DFT results

| compound | symmetry | system | functional | remark | result |
|---|---|---|---|---|---|
| β-trisilicon tetranitride | - | point defect H(i), overall spin moment 1 μB when the defect charge is 0, 0 μB when it is -1, metastable arrangement when it is 0 | HISS | one charge is never the lowest (negative U); such values missed their lab check | lattice relaxation energy in charge state 0, starting from the relaxed structure of charge state -1 1.67 eV; Huang-Rhys parameter for charge state 0, from the relaxed geometry of charge state -1 24; effective vibrational energy ħΩ of the charge 0 state along the 0/-1 configuration coordinate 65 meV; lattice relaxation energy in charge state -1, starting from the relaxed structure of charge state 0 2.01 eV; Huang-Rhys parameter for charge state -1, from the relaxed geometry of charge state 0 23; effective vibrational energy ħΩ of the charge -1 state along the 0/-1 configuration coordinate 84 meV |
| quartz (silicon(IV) oxide) | P3221, no. 154 | point defect Te(O), overall spin moment 2 μB when the defect charge is +2, 1 μB when it is +1, metastable arrangement when it is +2 | DD-r2SCAN | such values missed their lab check | lattice relaxation energy in charge state +2, starting from the relaxed structure of charge state +1 2.57 eV; lattice relaxation energy in charge state +1, starting from the relaxed structure of charge state +2 1.61 eV |
| wurtzite GaN | P63mc | interstitial Ga, net spin 0 μB at charge +3 and 1 μB at charge +2 | DD-r2SCAN | from an extrapolated curve; such values missed their lab check | lattice relaxation energy in charge state +2, starting from the relaxed structure of charge state +3 0.90 eV; Huang-Rhys parameter for charge state +2, from the relaxed geometry of charge state +3 28 |
| ordered Hf0.5Zr0.5O2 | Pc, no. 7 | point defect H(i), spin magnetic moments of 1 and 0 μB in charge states 0 and -1, respectively | HSE | one charge is never the lowest (negative U); a lower electronic state was found; such values missed their lab check | lattice relaxation energy in charge state 0, starting from the relaxed structure of charge state -1 2.05 eV; lattice relaxation energy in charge state -1, starting from the relaxed structure of charge state 0 3.20 eV |